Simulation summary

formula  space group  case  method  RPBE adsorption energy of O [eV]  RPBE adsorption energy of C [eV]  ΔE_C* − ΔE_O* (RPBE) [eV]
orthorhombic CoThY2  No. 62  (010) face  RPBE  -3.26  1.41  4.671